{"formula": "ZnIn2TeS3", "sg": "P2/m", "xc": "perturbation theory (r²SCAN)", "electronic permittivity, as AMSET was given it": 6.6}
{"formula": "TiAl2", "sg": "I41/amd", "xc": "r²SCAN with the coupling to phonons", "Sommerfeld coefficient γ in r2SCAN, with any correction for spin-orbit coupling [mJ/(mol K²)]": 2.59}
{"formula": "Sr2CrNbO6", "sg": "P63/mmc", "xc": "r²SCAN+U", "energy of formation [eV/atom]": -3.1}
{"formula": "LiSnI3", "sg": "R-3", "xc": "hybrid DFT (HSE06)", "volume [Å³/atom]": 37}